Compound & Space group & Theory & Result \\
\hline
triclinic (C4H4N2)(C4H4O4) & P-1 & r2SCAN+rVV10 & number of 2p electrons per nitrogen atom in filled states 3.6; barycentre of the filled part of the N 2p band referenced to the valence band edge Ev -4.01 eV \\
monoclinic N2 Pt1 S2 & C2/m & HSE06 & calculated smallest direct gap 2.79 eV; calculated Eg (with SOC) 2.67 eV; calculated minimum direct band gap with spin-orbit coupling 2.76 eV \\